Calculated properties

At the HSE06 ΔSCF on r2SCAN geometries level, a pair made of a P dopant on a Si site and a F dopant on an O site in α-quartz silica (charge 0, atom: F with 1 Si at 1.58 Å, part of the defect) (remark: such values missed their lab check, which had only other elements) shows a core-level F 1s binding-energy shift (relative to F on O's site at charge +1) of -4.16 eV.
According to HSE06 ΔSCF on r2SCAN+rVV10 geometries, an F atom (in F5Mo; bonded to Mo, and to Al of the surface; one of 3 alike) of the adsorbed product of the step MoF6 → MoF5* + F* on clean α-Al2O3(0001) slab (surface coverage 0.73 nm⁻²) (remark: not checked against measurements; the product may have lower forms; less sure, as electrons probably drifted into a level that the hole pulls down) has a core-level F 1s binding-energy shift (relative to F bonded to Mo in gaseous MoF6) of -2.26 eV.
At the r2SCAN ΔSCF level, Te on Si's site next to interstitial F in diamond cubic Si (space group Fd-3m) (charge +1, atom: F with 1 Si at 1.71 Å, part of the defect) (remark: such values missed their lab check, which had only other elements; one k-point can split like atoms by about 0.3 eV) shows a core-level F 1s binding-energy shift (relative to interstitial F at charge +1) of -2.82 eV, an initial-state part of the F 1s shift (relative to interstitial F at charge +1) of -2.42 eV and a final-state (screening) part of the F 1s shift (relative to interstitial F at charge +1) of -0.40 eV.
At the r2SCAN ΔSCF on r2SCAN+rVV10 geometries level, an F atom (in C2F3O2; bonded to C; one of 3 alike) of reacted CF3COOH (split into C2F3O2 (on Mo) and H (on Mo)) on Mo(110)-(2×1) with 0.5 ML of O in threefold hollow sites (surface coverage 0.89 nm⁻²) (remark: not checked against measurements; other products may be lower) shows a core-level F 1s binding-energy shift (relative to F bonded to C in gaseous CF3COOH, after adding the adsorbate-free surface's work function) of -1.42 eV, an initial-state part of the F 1s shift (relative to F bonded to C in gaseous CF3COOH, after adding the adsorbate-free surface's work function) of -0.03 eV and a final-state (screening) part of the F 1s shift (relative to F bonded to C in gaseous CF3COOH, after adding the adsorbate-free surface's work function) of -1.39 eV.
According to r2SCAN ΔSCF on r2SCAN+rVV10 geometries, an F atom (bonded to C, and to Hf of the surface) of intact adsorbed hexafluoroacetylacetone (enol) on (-111)-oriented monoclinic HfO2 after surface hydroxylation (2.3 × 10¹⁴ terminal and 2.3 × 10¹⁴ bridging OH groups/cm²) (surface coverage 0.76 nm⁻²) (remark: not checked against measurements; at best metastable, as a reacted form is lower; a bond of the surface opens) has a core-level F 1s binding-energy shift (relative to F bonded to C in gaseous Hhfac, 1.35 Å from its heavy neighbour) of -1.38 eV, an initial-state part of the F 1s shift (relative to F bonded to C in gaseous Hhfac, 1.35 Å from its heavy neighbour) of 0.26 eV and a final-state (screening) part of the F 1s shift (relative to F bonded to C in gaseous Hhfac, 1.35 Å from its heavy neighbour) of -1.64 eV.
At the RPBE ΔSCF on r2SCAN+rVV10 geometries level, an F atom (bonded to Mo, and to Ru of the surface; F-Mo 1.98 Å, F-surface Ru 2.15 Å; one of 3 alike) of intact adsorbed MoF6 on pristine Ru(0001) (surface coverage 0.99 nm⁻²) (remark: not checked against measurements; at best metastable, as a reacted form is lower) shows a core-level F 1s binding-energy shift (relative to F bonded to Mo in gaseous MoF6, after adding the adsorbate-free surface's work function) of -4.07 eV.